Calculated properties

- terbium hexaboride [Pm-3m, #221]: HSE06 hybrid DFT (remark: doubtful: the cells may be in different spin or electronic states, so their differences needn't come from the stated change) density of states within about 0.2 eV of the Fermi energy 0.903 states/eV per atom, DOS spin polarization near E_F -90.46 %, largest atomic spin magnetic moment 5.854 μ_B
- PtIrGe4, film, in (110) orientation,, thickness ≈ 8 Å, Pd substituted for the outermost Ir: TM density of states within about 0.2 eV of the Fermi energy 0.394 states/eV per atom
- Zn2YBaGe2 [P-3m1, #164], (11-20) face, t_film = 8.5 Å: r2SCAN meta-GGA density of states within about 0.2 eV of the Fermi energy 0.665 states/eV per atom
- ScCoNiGe2 [I-4m2], (100) surface, 7.6 Å film: DFT-LDA density of states within about 0.2 eV of the Fermi energy 0.611 states/eV per atom, largest atomic spin magnetic moment 0.001 μ_B